DFT results

- strontium samarium copper telluride (SrSmCuTe3) in Cmcm: r²SCAN+rVV10 band centre from the valence band top (filled shells, Te 5p) -2.59 eV
- BaYAuSe2S in Cmcm: r²SCAN+rVV10 band centre from the valence band top (filled shells, Se 4p) -2.48 eV, electrons per atom (filled shells, S 3p) 4.9, band centre from the valence band top (filled shells, S 3p) -3.29 eV